DFT results

With GGA-PBEsol, we obtain for VMoFe2As4 (No. 6) a total magnetic moment per atom of 0.56 μ_B/atom.
Calculations on CoPt2 (Immm) (spins up-up-down-down) with vdW-DF2 yield a total magnetic moment per atom of 0.00 μ_B/atom.